Simulation summary

Crystal; Space group; System; Functional; Remark; Highest optical phonon frequency at Γ [cm⁻¹]
AgCu3Nb6; Amm2, no. 38; under biaxial strain of -1.5% in the (010) plane; r2SCAN; without LO-TO splitting; 258
Mg3Mn3Se4Te2; P3m1; -; r2SCAN; "not the ground state; without LO-TO splitting"; 308
CdMg4S6Zn; C2/m, no. 12; -; PBEsol; without LO-TO splitting; 372
Ru2Cu3; I4/mmm; -; HSE06; without LO-TO splitting; 241